First-principles data

crystal, space group, system, method, remark, K0 [GPa]
tetragonal Zn2Ru3Cr, "P4/mmm, #123", -, MACE-MPA-0 (machine-learned potential), -, 191
tetragonal Co3MoTi4, "P4/mmm, #123", -, PET-OMat-S (machine-learned potential), -, 161
Fe3AlSiGe, P4/mmm, 1 + 1 superlattice, PET-OMat-S (machine-learned potential), -, 196
tetragonal ScYN2, "P4/mmm, #123", 3:3 superlattice, PET-OMat-S (machine-learned potential), -, 167
hexagonal PtAgB, "P-6m2, #187", 2:2 superlattice, PET-OMat-S (machine-learned potential), -, 154
RhLiZnGa, Pm, 1 + 1 superlattice, PET-OMAD-S (machine-learned potential), -, 106
orthorhombic PtSnZr2, "Amm2, #38", 1:1 superlattice, DFT (PBEsol), -, 133
rhombohedral NbSeSH, "R3m, #160", 2:2 superlattice, rVV10, -, 55
monoclinic IrAgBa2S4, "C2/m, #12", 1:1 superlattice, DFT (PBEsol), -, 46
orthorhombic Ni2AuCuCo, "Pmn2_1, #31", 2:2 superlattice, EAM (force field), -, 128
orthorhombic RuNbO4, "Cmmm, #65", 1:1 superlattice, MACE-MPA-0 (machine-learned potential), -, 203
trigonal Lu2H2ClI3, "P3m1, #156", -, rVV10, -, 31
Zn2Sn2Ge2P2BiAs, P1, 1 + 1 superlattice, PET-MAD-S 1.6 (machine-learned potential), -, 53
Pd2Pt2NiCu3, P4/mmm, 2 + 2 superlattice, DFT (PBEsol), -, 211
FeNi5, Cmmm, -, EAM (force field), -, 167
rhombohedral HgCuZn6Mn2Zr2, "R3m, #160", 1:1 superlattice, SevenNet-l3i5 (machine-learned potential), -, 91
CaLaCu2Si2Ge2, Amm2, 1 + 1 superlattice, PET-OMat-S (machine-learned potential), -, 76
triclinic Bi2CuFe3Sb2Te4, "P1, #1", 2:2 superlattice, SevenNet-0 (machine-learned potential), not the ground state; doubtful: it relaxed to a cell whose proportions differ from the given one's by over 8%, 22
hexagonal ordered IrSn0.5Ge0.5, "P-6m2, #187", 1:1 superlattice, DFT (PBEsol), -, 188
tetragonal ordered Ba0.5Sr0.5AuP, "I-4m2, #119", 1:1 superlattice, SevenNet-l3i5 (machine-learned potential), -, 52
orthorhombic Ir5WTa6, "Cmmm, #65", -, SevenNet-0 (machine-learned potential), -, 264
monoclinic ordered Pd3Se0.5S0.5, "C2/m, #12", 2:2 superlattice, PET-MAD-S 1.6 (machine-learned potential), -, 108
Sr2AlInBi4, P4/mmm, 1 + 1 superlattice, DFT (PBEsol), -, 43
tetragonal Pt2FeV, "P4/mmm, #123", -, PET-OMat-S (machine-learned potential), -, 131
tetragonal ordered Mo3Mg0.5Cd0.5, "P-4m2, #115", 2:2 superlattice, DFT (PBEsol), -, 214
tetragonal MgSr2Ba, "P4mm, #99", -, DFT (r2SCAN), -, 14
MgZnO2, P3m1, 1 + 1 superlattice, rigid-ion Morse (force field), -, 134
trigonal MoCrP2, "P-3m1, #164", 1:1 superlattice, hybrid DFT (HSE06), -, 228
orthorhombic BiGaInCoLa, "Pmm2, #25", 2:2 superlattice, PET-OMat-S (machine-learned potential), -, 60